Simulation summary

With DFT-r2SCAN, we obtain for As4 Bi1 La5(110) surface (space group #139) (6.2 Å film) an average nearest-neighbor distance ⟨d_NN⟩ of 3.004 angstrom, a geometric slab thickness excluding atomic radii of 3.749 angstrom and a separation of the closest pair of atoms of 2.948 angstrom.
Calculations on Ga2 Ge4 La3 (space group #12) with DFT-r2SCAN yield a formation energy from the elements of -0.80 eV/atom.
With DFT-HSE06, we obtain for As2 Ba1 Ge1(110) surface (space group #122) (7.9 Å film) an average nearest-neighbor distance ⟨d_NN⟩ of 2.574 angstrom, a geometric slab thickness excluding atomic radii of 6.734 angstrom and a separation of the closest pair of atoms of 2.278 angstrom.
Calculations on Mg1 Mn1 Zn6(010) surface (space group #38) (8.3 Å film) with DFT-PBEsol yield a vacuum work function of 3.94 eV.
Calculations on Cl6 Hg1 Pd1 Tl2(100) surface (space group #12) (10.3 Å film) with DFT-r2SCAN yield a computed band gap of 1.75 eV.
Calculations on Ba1 Ca6(101̄0) surface (space group #148) (9.5 Å film) with vdW-DF2 yield a computed band gap of 0.00 eV.
Calculations on neutral S on the Se site (SSe) in Nb1 S2 Se2 Sn1 (space group #164) (24-atom cell) with MS1 yield an electronic DOS in a window of about ±0.4 eV centered on the Fermi energy of 0.294 states/eV per atom.
Calculations on the (010) facet of imiterite (Ag₂HgS₂) (space group #14) (7.9 Å film) with DFT-r2SCAN yield a computed band gap of 0.92 eV.